DFT results

AlCu [P4/mmm], Ag substituting for Al, 1 in 16 | DFT (PBE) | a-axis length 2.943 Å | cell parameter along the c axis 3.115 Å | mean dopant–neighbour distance over the 12 closest atoms 2.758 Å | ΔV/V (per-atom volumes) -0.340 %
GeSiO4 [P21] | DFT (PBE) | a-axis length 5.045 Å | lattice parameter b 8.524 Å | cell parameter along the c axis 5.156 Å | crystallographic density D_x 2.828 g/cc | average nearest-neighbour interatomic distance 1.646 Å | angle β between the conventional lattice vectors a and c 119.3 deg